Calculated properties

a bilayer of MoSSe (Se-Mo-S from the bottom) on MoSSe (S-Mo-Se from the bottom) in AbA BcB stacking, sites lettered from the bottom, anions in capitals, doped by two symmetric gates, carriers at 300 K, atoms held fixed by r2SCAN+rVV10 (remark: not checked against measurements; rough if the carriers fill a light pocket) => Fermi level minus the valence band maximum with 3×10¹³ holes per cm² -47 meV, Fermi level minus the valence band maximum with 1×10¹³ holes per cm² 3 meV, Fermi level minus the valence band maximum with 0.3×10¹³ holes per cm² 40 meV, Fermi level minus the conduction band minimum with 0.3×10¹³ electrons per cm² -79 meV, Fermi level minus the conduction band minimum with 1×10¹³ electrons per cm² -46 meV, Fermi level minus the conduction band minimum with 3×10¹³ electrons per cm² -13 meV
H-type WSe₂/MoSe₂ heterobilayer with AbA/CbC stacking (bottom/top), sites labeled bottom to top, uppercase for anions, layers strained to the same lattice parameter, carriers induced equally by top and bottom gates, Fermi-Dirac occupations at 300 K, frozen geometry by r2SCAN+rVV10 (remark: not checked against measurements; rough if the carriers fill a light pocket) => Fermi level minus the valence band maximum with 3×10¹³ holes per cm² -40 meV, Fermi level minus the valence band maximum with 1×10¹³ holes per cm² 8 meV, Fermi level minus the valence band maximum with 0.3×10¹³ holes per cm² 45 meV, Fermi level minus the conduction band minimum with 0.3×10¹³ electrons per cm² -33 meV, Fermi level minus the conduction band minimum with 1×10¹³ electrons per cm² 2 meV, Fermi level minus the conduction band minimum with 3×10¹³ electrons per cm² 26 meV
AbA BcB-stacked Janus bilayer WSSe (Se-W-S/S-W-Se), stacking listed bottom to top, anions in uppercase, symmetric dual-gate doping, electronic temperature 300 K, fixed atomic positions by r2SCAN+rVV10 (remark: not checked against measurements; rough if the carriers fill a light pocket) => Fermi level minus the valence band maximum with 3×10¹³ holes per cm² -90 meV, Fermi level minus the valence band maximum with 1×10¹³ holes per cm² -20 meV, Fermi level minus the valence band maximum with 0.3×10¹³ holes per cm² 23 meV, Fermi level minus the conduction band minimum with 0.3×10¹³ electrons per cm² -41 meV, Fermi level minus the conduction band minimum with 1×10¹³ electrons per cm² -14 meV, Fermi level minus the conduction band minimum with 3×10¹³ electrons per cm² 6 meV
0°-aligned MoS₂/MoS₂ bilayer (bottom layer AbA, top layer BcB), stacking listed bottom to top, anions in uppercase, symmetric dual-gate doping, electronic temperature 300 K, fixed atomic positions by rev-vdW-DF2 (remark: not checked against measurements; rough if the carriers fill a light pocket) => Fermi level minus the valence band maximum with 3×10¹³ holes per cm² -64 meV, Fermi level minus the valence band maximum with 1×10¹³ holes per cm² -7 meV, Fermi level minus the valence band maximum with 0.3×10¹³ holes per cm² 33 meV, Fermi level minus the conduction band minimum with 0.3×10¹³ electrons per cm² -84 meV, Fermi level minus the conduction band minimum with 1×10¹³ electrons per cm² -51 meV, Fermi level minus the conduction band minimum with 3×10¹³ electrons per cm² -18 meV